DFT results

Crystal  Space group  Case  Functional  Remark  Result  measured
Mo4P3As5  Cm  neutral As vacancy (site 5 of 5), 36-atom cell  r2SCAN  -  electronic density of states near the Fermi level (within about 0.4 eV) 0.400 states/eV per atom  -
BaPd2Sb2  -  (100) film, about 7 Å thick, with Cu for the outermost Pd  HSE06  -  computed energy band gap 0.00 eV  -
Pd5InGe  P4/mmm, #123  lithium-on-palladium substitution (12-fold site), site fraction 1/20  LDA  doubtful: it includes the strain energy of another functional's geometry  substitution energy E_sub -0.57 eV  -
ordered Ta2Ga0.5Al0.5C  P-6m2, #187  -  HISS  -  computed energy band gap 0.00 eV  -
LaPtAuAl2 (100)  P4/nmm, #129  8.7 Å thin film  r2SCAN+SOC  -  electronic density of states near the Fermi level (within about 0.2 eV) 0.607 states/eV per atom  -
Y3Cu2Au  P4/mmm, #123  -  HSE06  -  cell volume per atom 22.0 Å3/atom  -
NaPdO6I  P312  -  r2SCAN  -  lattice parameter a 5.129 Å; cell length c 5.092 Å; crystallographic density D_x 5.043 g/cc; mean nearest-neighbor separation 1.962 Å; minimum interatomic distance 1.894 Å  -
VMo2S4  P-1, #2  -  PBEsol  -  lattice parameter a 3.140 Å; unit-cell parameter b 5.949 Å; cell length c 6.486 Å  -
MgZn2Te3  Cc, #9  iodine-on-tellurium substitution (site 3 of 3), site fraction 1/18  HSE06  -  computed maximum bandgap in the neighbourhood of the Fermi energy 2.319 eV; computed gap between the highest occupied and lowest unoccupied levels 0.000 eV  -
Fe5Si3  P63/mcm  V substituting for Fe (8-fold site), 1 in 20  HISS  -  electronic density of states near the Fermi level (within about 0.4 eV) 0.181 states/eV per atom; spin polarization P close to the Fermi level -0.79 %; cell spin magnetic moment 40.72 μB; largest on-site spin moment 2.678 μB  -
La2Rh3Au  R-3m, #166  neutral vacancy on the gold sublattice, supercell size: 24 atoms, reference: pure elements  r2SCAN+SOC  -  E_f 2.46 eV  -
HfPt3Se8  C2/m, #12  nanosheet, 2 layers thick  HSE12s+SOC  -  computed energy band gap 1.06 eV  -
YInSe3 (010)  P21/m, #11  6.2 Å thin film  HSE06  -  IP 5.65 eV  -
K2Ag2GeSe4  Fddd  (010) surface, 13.7 Å film  HSE06  -  computed energy band gap 2.26 eV  bulk K2Ag2GeSe4 (orthorhombic): band gap 2.0 eV
YPt2In (010)  P21/m, #11  6.5 Å thin film  HSE06  doubtful  electronic density of states near the Fermi level (within about 0.2 eV) 0.375 states/eV per atom  -
TaMo3C2N2 (11-20)  P-6m2, #187  4.3 Å thin film  r2SCAN+SOC  -  vacuum work function 4.08 eV  -